HSE06-D3(BJ)//r²SCAN+rVV10 predicts that the reaction [C4H9S]* + HfCl4 → Cl* + [C4H9S]HfCl3 at a full inhibitor layer of butanethiol (bound by BuSH + OH* → C4H9S* + H2O; 3.0 per nm²), less one molecule per cell, on hydroxylated monoclinic ZrO2(-111), with 4.5 bridging OH per nm² (1.33 nm² cell) (remark: not checked against measurements) has a reaction energy (from the separated reactants to the separated products) of 0.62 eV.
optB88-vdW//r²SCAN+rVV10 predicts that the reaction FC6H4NH2* → FC6H4NH2 at a full inhibitor layer of FC6H4NH2 (bound by FC6H4NH2 + OH* → C6H5NF* + H2O; 3.6 per nm²) on amorphous Al2O3 with 7.2 OH per nm² (1.11 nm² cell) (remark: r2SCAN+rVV10 missed its lab check on layers' densities and losses; one patch of a glass that a learned potential made; the slab has a lower form) has a reaction energy (to the separated products) of 1.52 eV.
ωB97M-V//r²SCAN+rVV10 gives the reaction OH* + BuSH → SBu* + H2O (BuSH = butanethiol) on W native oxide, modeled as a-WO3 with 4.1 OH/nm² (simulation cell cross-section 1.46 nm²) (remark: not checked against measurements; one patch of a glass that a learned potential made) a reaction energy (from the separated reactants to the separated products) of -0.12 eV.
RPBE//rev-vdW-DF2 predicts that the reaction Rh(Me-amd)(CO)2* → Rh(Me-amd)(CO)* + CO* on Al/Rh-terminated RhAl(110) (Me-amd: N,N'-dimethylacetamidinate) (remark: this method puts whole depositions too far uphill) has a reaction energy (each species adsorbed separately) of -0.70 eV.